Simulation summary

r²SCAN+rVV10 predicts that a top Sn atom (originally bonded to 6 F) carrying 2 NH2 (the surface has 2 F fewer) on SnF4 surface with (001) orientation (A = 1.65 nm² per surface cell) has a Bader charge of the Sn atom of 2.66 e, a total Bader charge of the ligands of -0.82 e, an outward displacement of the Sn atom of 0.20 Å, a length of the Sn atom's shortest bond to the surface of 2.10 Å and a number of the Sn atom's remaining bonds to the surface of 2.
RPBE//rev-vdW-DF2 gives the reaction Zr(cyclo[CCHCHCHCH])(CH3)2(Cp)* → Zr(CH3)2(Cp)* + cyclo[CCHCHCHCH]* on Al-terminated D023-ZrAl3(110) (remark: this method puts whole depositions too far uphill) a reaction energy (each species adsorbed separately) of 0.06 eV.
r²SCAN on HSE06 geometries gives Au_i in wurtzite gallium nitride (charge 0, spin 1/2, about C1 symmetry, nucleus: Ga with 4 N at 1.93 to 1.96 Å, 3.46 Å from the atom with the most spin) a quadrupole coupling eQVzz/h of ⁶⁹Ga of 8.47 MHz and a net spin on the atom (in its Voronoi cell) of 0.011 electrons.
LAK on r²SCAN geometries predicts that an O atom (bonded to 3 In and 1 Zn; 3.80 Å from the defect) at an O vacancy (charge 0; the missing O was bonded to 2 In and 2 Zn; nearest metals Zn at 1.6 Å, Zn at 1.8 Å, In at 1.8 Å, In at 2.5 Å and Zn at 3.7 Å) in amorphous indium gallium zinc oxide with an atomic ratio of In:Ga:Zn = 3:1:1 (remark: such values missed their lab check; a learned potential made the glass) has a quadrupole coupling C_Q of ¹⁷O of -1.47 MHz.
HSE06-D3(BJ)//r²SCAN+rVV10 predicts that the etch step *AlBr + HBr(g) → *AlBr-Br + H (on 1 Br) (HBr splitting its H-Br bond; once the site has reacted with 1 HBr) on adsorbate-free amorphous Al2O3 (one Al whose initial neighbour distances are O 1.71, O 1.79, O 1.82, Br 2.27 Å, in a 1.11 nm² cell) (remark: not checked against measurements; one patch of a glass that a learned potential made) has an adsorption energy before reaction (negative if bound) of -0.63 eV.
harmonic transition-state theory on r²SCAN+rVV10//rev-vdW-DF2 predicts that the reaction Cu(hfac)(vtms)* → Cu(hfac)* + vtms* on Al/Cu-terminated θ-CuAl2(101) (hfac: hexafluoroacetylacetonate, vtms: vinyltrimethylsilane, SiC5H12) (remark: the same calculation in rev-vdW-DF2 missed its lab check on barriers) has a log10 of the forward rate constant in s⁻¹ (200 °C) of 10.4, a log10 of the forward rate constant in s⁻¹ (300 °C) of 10.9, a log10 of the forward rate constant in s⁻¹ (400 °C) of 11.3, a log10 of the backward rate constant in s⁻¹ (300 °C, per site at unit coverages) of 2.5 and a log10 of the reaction probability per collision from the gas (300 °C) of 0.0.
PBEsol on HSE06 geometries predicts that Cd_Sn in rutile tin dioxide (P42/mnm, no. 136) (charge 0, spin 1, about D2h symmetry, nucleus: Sn with 6 O at 2.06 Å, 3.72 Å from the atom with the most spin, mean of 4 alike) has a net spin on the atom (in its Voronoi cell) of 0.000 electrons.
rev-vdW-DF2//r²SCAN+rVV10 predicts that the reaction O-Sb(NMe2)2* + H2O + H2O → O-Sb(NMe2)(OH)* + HNMe2 + H2O (co-reactant's ligand exchange; following O-H* + Sb(NMe2)3 → O-Sb(NMe2)2* + HNMe2; the grafted Sb is bonded to one O of the surface) on α-cristobalite SiO2(101) with 4.9 single silanols per nm² (1.63 nm² cell) (remark: r2SCAN+rVV10 missed its lab check on barriers) has an activation barrier (from the adsorbed state) of 0.40 eV, a transition-state energy (relative to the separated reactants) of -0.70 eV, a reverse barrier (from the adsorbed products) of 0.37 eV and an overall barrier (largest rise from any state to a later one, desorption included) of 0.93 eV.
HSE06 gives F on N's site with added H near the interface of SiO2 on the polar faces of GaN (depth 3.2 Å in the GaN, Ga-polar (0001) face against SiO2, interface 1) (remark: one site in one model; shallow levels aren't counted; its depth differs with its charge) a stable charge with the Fermi level at the VBM of GaN of 3 e and a stable charge with the Fermi level at the CBM of GaN of 1 e.
LAK predicts that interstitial F in a heterostructure of amorphous ZrO2 between TiN(001) electrodes carrying 5.2 extra O per square nanometre (at interface 1, 2.4 Å away from the last atomic plane of the electrode, 8.6×10¹³ cm⁻²) (remark: one site in one model; only metastable here; includes a wider rearrangement of the stack; not checked against measurements) has a formation energy at the electrode's Fermi level (against F2 molecules) of -2.21 eV.
r²SCAN+rVV10//rev-vdW-DF2 gives Al(CH3)2Cl* dissociation into Al(CH3)2* and Cl* on Al-terminated Al3Ta(110) with 8.6 preadsorbed C atoms per nm² (lateral cell area: 1.4 nm²) (remark: this method puts whole depositions too far uphill; the surface itself rearranges; an adsorbed state may be short-lived; it may split as it lands; the layer rearranges into a higher form than its reference, and a lower one may exist; the layer rearranges into a lower form than its reference; the layer has a lower arrangement that the search missed; may include a further rebuilding of the surface) a reaction energy (each species adsorbed separately) of -0.60 eV.
PBEsol on r²SCAN geometries predicts that vacancy-mediated migration of gallium in platinum dialuminide (Fm-3m, no. 225) (occupying the Al lattice site, associated with a missing Al atom) (remark: not checked against measurements; activation energies built on it missed their lab check) has a migration barrier (in all three dimensions) of 0.96 eV and a top of the highest hop in which the guest moves (above the lowest guest-vacancy pair) of 0.88 eV.
r²SCAN+rVV10//rev-vdW-DF2 predicts that the reaction MoF* → Mo* + F* on Si-terminated Mo3Si(110) precovered with 14.8 Si per nm² (1.35 nm² cell) (remark: the same calculation in rev-vdW-DF2 missed its lab check on clean surfaces' barriers; the surface itself rearranges; the layer has a lower arrangement that the search missed; the barrier may be too high, as the path starts above the reactants' lowest state; the saddle has no imaginary mode on a rigid slab; a lower path, on which other bonds change too, may exist) has an activation barrier from the adsorbed reactant of 0.92 eV.
r²SCAN on HSE06 geometries gives Ti on Al's site next to Zn on Al's site in wurtzite AlN (P63mc) (charge -1, spin 1/2, about Cs symmetry, nucleus: N with 3 Al at 1.87 Å and 1 Ti at 2.10 Å, 2.1 Å from the atom with the most spin) (remark: in a test radical the isotropic part was over 25% off the all-electron value) an isotropic ¹⁴N hyperfine coupling a of -1.49 MHz and an axial ¹⁴N hyperfine coupling b (A∥ = a + 2b) of 1.15 MHz.
r²SCAN gives a Zn atom (bonded to 3 O and 1 H; to 4 O without the defect; 1.84 Å from the defect) at an O vacancy holding one H (charge +1; as H on metal; the missing O was bonded to 2 Ga and 1 Zn; nearest metals Zn at 1.9 Å, Ga at 2.0 Å, Ga at 2.5 Å, Ga at 3.1 Å and Ga at 3.2 Å) in a-Ga-Zn-O (cation ratio Ga:Zn = 2:1) (remark: such values missed their lab check; a learned potential made the glass) a quadrupole coupling C_Q of ⁶⁷Zn of 29.5 MHz and a field-gradient asymmetry η of 0.84.
r²SCAN ΔSCF on r²SCAN+rVV10 geometries predicts that a C atom (bonded to 3 H and C; one of 2 alike) of intact adsorbed Ru(EtCp)2 on bare (100)-oriented germanium surface with asymmetric dimers in a primitive (2×2) pattern (0.78 nm⁻² coverage) (remark: not checked against measurements; partly dissociated, with a bond stretched by over 18%) has a core-level C 1s binding-energy shift (relative to C bonded to 3 H and C in gaseous Ru(EtCp)2) of -0.28 eV, an initial-state part of the C 1s shift (relative to C bonded to 3 H and C in gaseous Ru(EtCp)2) of 1.16 eV and a final-state (screening) part of the C 1s shift (relative to C bonded to 3 H and C in gaseous Ru(EtCp)2) of -1.44 eV.
r²SCAN predicts that a Ga atom (bonded to 4 O; 3.53 Å from the defect) at an O vacancy with one H 3.4 Å away (charge +1; as H on metal; the missing O was bonded to 1 In and 3 Ga; the metals nearest to the vacant site are Ga at 1.8 Å, Ga at 2.0 Å, Ga at 2.2 Å, In at 2.7 Å and Ga at 3.3 Å) in a-In-Ga-O (cation ratio In:Ga = 1:2) (remark: such values missed their lab check; a learned potential made the glass) has a quadrupole coupling C_Q of ⁷¹Ga of 26.6 MHz and a field-gradient asymmetry η of 0.76.
HSE06 on r²SCAN geometries predicts that an O atom (bonded to 2 In and 1 Ga; 3.51 Å from the defect) at interstitial H (charge +1; as a hydroxyl; nearest metals In at 2.7 Å, Zn at 2.9 Å, In at 3.0 Å, Zn at 3.0 Å and In at 3.0 Å) in amorphous indium gallium zinc oxide with an atomic ratio of In:Ga:Zn = 2:2:1 (remark: such values missed their lab check; a learned potential made the glass; includes a lasting rearrangement of the glass) has a quadrupole coupling C_Q of ¹⁷O of 5.15 MHz.
r²SCAN with half a core hole gives an O atom (of a hydroxyl; neighbours Ga at 1.97 Å (which has 4 O), In at 2.16 Å (5 O), Zn at 2.35 Å (5 O); H at 0.994 Å; 0.99 Å from the defect) at interstitial H (charge +1; as a hydroxyl; nearest metals Ga at 2.3 Å, In at 2.5 Å, Ga at 2.8 Å, In at 2.9 Å and Zn at 3.0 Å) in amorphous indium gallium zinc oxide with an atomic ratio of In:Ga:Zn = 5:1:3 (spectral broadening 1 eV, measured ZnO peak used as the energy calibration standard) (remark: such values missed their lab check; a learned potential made the glass; includes a lasting rearrangement of the glass) an onset of the O K-edge absorption (where the cross-section reaches 0.25 Mb) of 533.79 eV, a centroid of the O K-edge absorption (over 528 to 548 eV) of 540.04 eV, a peak energy of the O K-edge absorption (1st of 2 peaks) of 537.8 eV and a peak energy of the O K-edge absorption (2nd of 2 peaks) of 539.5 eV.
LAK on r²SCAN geometries predicts that a Zn atom (bonded to 4 O; 3.56 Å from the defect) at an O vacancy holding two H (charge 0; as two H on metals; the missing O was bonded to 4 Zn; nearest metals Zn at 1.7 Å, Zn at 2.0 Å, Zn at 2.5 Å, Zn at 3.1 Å and Zn at 3.4 Å) in a-In-Zn-O (cation ratio In:Zn = 1:3) (remark: such values missed their lab check; a learned potential made the glass; includes a lasting rearrangement of the glass) has a quadrupole coupling C_Q of ⁶⁷Zn of -18.6 MHz.
HSE06 gives C_O in wurtzite zinc oxide (overall spin moment 1 μB when the defect charge is +3, 0 μB when it is +2, metastable arrangement when it is +3) (remark: one charge is never the lowest (negative U)) a mass-weighted displacement ΔQ between the charge states (+3/+2) of 6.07 amu^½ Å and a largest displacement of an atom between the charge states (+3/+2) of 0.37 Å.
rev-vdW-DF2 gives an ordered monolayer of the alcohol C4H10O (R-OH → RO* + H*, R = butyl, H* on a surface anion) on rutile TiO2, clean (110) surface (Γ = 3.49 molecules nm⁻², 2/cell) (remark: not checked against measurements; sensitive to the slab's thickness; protons moved, so the layer isn't quite the equation's product) a reaction energy per molecule (from the uncoated surface and the gas, negative if favourable) of -1.51 eV and a reaction energy per area (from the uncoated surface and the gas, negative if favourable) of -5.3 eV/nm².
PBEsol predicts that a single Ti adatom on Ir(110) has a distance to the nearest Ir atom (at the easiest hop's saddle) of 2.34 Å, a height above the clean surface's outermost atom (at the easiest hop's saddle) of 1.19 Å, a Bader charge (at the easiest hop's saddle) of 1.29 e and a magnitude of its Hirshfeld spin moment (at the easiest hop's saddle) of 0.00 μB.
optB86b-vdW gives a parallel bilayer of CdI2-type ZnI2 in AbC BcA stacking (site letters run upward through the stack, cations lowercase and anions uppercase) (remark: not checked against measurements) an interlayer shear mode of rigid layers of 11.6 cm-1 and an interlayer breathing mode of rigid layers of 24.1 cm-1.
HSE06 (partly with r²SCAN force constants) + T-matrix and Boltzmann transport gives Sr on In's site in zinc-blende InP (F-43m) (charge -1, no free-carrier scattering) (remark: the same calculation in r2SCAN missed its lab check on dopants that give free carriers; the defect's scattering is probably a little low) a lattice thermal conductivity at 300 K (1e17 defects/cm³) of 70.1 W/(m K), a lattice thermal conductivity at 300 K (1e18 defects/cm³) of 61.8 W/(m K), a lattice thermal conductivity at 300 K (1e19 defects/cm³) of 43.5 W/(m K), a lattice thermal conductivity at 300 K (1e20 defects/cm³) of 23.9 W/(m K) and a lattice thermal conductivity at 300 K (1e21 defects/cm³) of 10.1 W/(m K).
r²SCAN predicts that Al_Ni in dinickel silicide (Pnma, no. 62) (lowest-energy inequivalent site) has a Bader charge of Al of 2.22 e, a magnetic moment of Al of 0 μB, a relaxation volume of 4.6 Å³, a shortest Al-Ni distance of 2.41 Å and a shortest Al-Si distance of 2.52 Å.
transition-state theory with Eckart tunneling on r²SCAN-D4//ωB97X-D3(BJ) gives the protolysis of Nb(N(CH3)2)5 by N2H4 in the gas phase, giving Nb(N(CH3)2)4(NH2NH) and HN(CH3)2 (remark: the same calculation in ωB97M-V missed its lab check on rates) a log10 of the rate constant in cm³ molecule⁻¹ s⁻¹ (100 °C, high-pressure limit) of -19.2, a log10 of the rate constant in cm³ molecule⁻¹ s⁻¹ (200 °C, high-pressure limit) of -18.6, a log10 of the rate constant in cm³ molecule⁻¹ s⁻¹ (300 °C, high-pressure limit) of -18.0 and a log10 of the rate constant in cm³ molecule⁻¹ s⁻¹ (400 °C, high-pressure limit) of -17.6.
LAK on r²SCAN geometries gives InAlP2:Sn (P-4m2, 12.5% of Al sites, [Sn] = 1.4×10²¹ cm⁻³) (ordered alloy supercell, periodic charge-neutral doping, pristine r2SCAN lattice constants, SOC not included) (remark: not checked against measurements) a theoretical mean energy of the majority-spin impurity band in the gap (above the valence band edge) of 2.05 eV, a theoretical bottom of the majority-spin impurity band in the gap (above the valence band edge) of 1.78 eV, a theoretical top of the majority-spin impurity band in the gap (above the valence band edge) of 2.16 eV, a filling of the majority-spin impurity band in the gap of 99 %, a share on Sn of the majority-spin impurity band in the gap of 30 % and a share on Sn's neighbors of the majority-spin impurity band in the gap of 47 %.
r²SCAN with semicore states predicts that a Zn atom (bonded to 4 O at 1.93 to 1.99 Å) in amorphous In-Zn oxide (In:Zn = 1:5) (defect-free, quenched sample 3) (remark: such values missed their lab check; a learned potential made the glass) has a quadrupole coupling C_Q of ⁶⁷Zn of -14.2 MHz.
r²SCAN ΔSCF predicts that Sn on Si's site next to Te on Si's site in diamond cubic Si (Fd-3m) (charge 0, atom: Te with 3 Si at 2.63 to 2.66 Å and 1 Sn at 2.85 Å, part of the defect) (remark: such values missed their lab check, which had only other elements; one k-point can split like atoms by about 0.3 eV) has an initial-state part of the Te 3d shift (relative to Te on Si's site at charge +2) of -1.18 eV.
LAK on r²SCAN geometries predicts that an O atom (bonded to 3 In and 2 Zn; 2.87 Å from the defect) at an O vacancy (charge 0; the missing O was bonded to 1 In, 1 Ga and 2 Zn; nearest metals Ga at 1.4 Å, Zn at 1.6 Å, Zn at 1.7 Å, In at 2.7 Å and Zn at 3.3 Å) in amorphous indium gallium zinc oxide with an atomic ratio of In:Ga:Zn = 5:1:6 (remark: such values missed their lab check; a learned potential made the glass) has a quadrupole coupling C_Q of ¹⁷O of 2.87 MHz.
binary-encounter-Bethe (BEB) theory on G0W0 levels//ωB97X-D3(BJ) predicts that gaseous GaMe(SiMe3) (name: methyl(trimethylsilyl)gallium) (remark: not checked against measurements) has a total electron-impact ionization cross section at 8 eV of 0.335 Å², a total electron-impact ionization cross section at 10 eV of 0.984 Å², a total electron-impact ionization cross section at 12 eV of 1.95 Å², a total electron-impact ionization cross section at 15 eV of 4.22 Å², a total electron-impact ionization cross section at 20 eV of 9.16 Å² and a total electron-impact ionization cross section at 30 eV of 15.6 Å².